DFT results

## amorphous InGaZnO4, O atom (bonded to 1 In and 3 Ga; 2.30 Å from the defect) at an O vacancy holding one H (charge -1; as H on metal; the missing O was bonded to 2 Ga and 1 Zn; nearest metals Ga at 1.9 Å, Zn at 2.1 Å, Ga at 2.7 Å, Ga at 3.1 Å and Zn at 3.4 Å)
r2SCAN results
remark: not checked against measurements; a learned potential made the glass; it may ionize in a larger cell; metals trap two of the electrons, and in HSE06 such forms are almost never as stable as charge +1; without the cell's charged background, about 0.2 eV higher per unit of positive charge; with the core hole its sign may differ
initial-state O 1s binding-energy shift (relative to its element's mean in the defect-free film): 0.00 eV
initial-state O 1s binding-energy shift (relative to the same atom without the defect): 0.26 eV